Q: What does r²SCAN give for As on Ge's site in rutile GeO2 (space group P42/mnm) (net spin 1 μB at charge 0 and 0 μB at charge -1) (remark: one charge is never the lowest (negative U); one charge would lose its carrier to a band; such barriers missed their lab check, and real ones can be far lower)?
A: The classical capture barrier from the configuration-coordinate curves (electron capture at charge 0) is 0.25 eV and the classical capture barrier from the configuration-coordinate curves (hole capture at charge -1) is 0.61 eV.

Task: estimate the r²SCAN result for an interstitial hydrogen atom paired with a vacant scandium site in C-type scandium oxide (charge -2, C1 symmetry, atom: the defect's H, with 1 O as neighbours).
Answer: distance H···O (to the nearest acceptor that the O-H faces) 1.93 Å, distance O···O (to the nearest acceptor that the O-H faces) 2.81 Å and angle O-H···O (to the nearest acceptor that the O-H faces) 147 degrees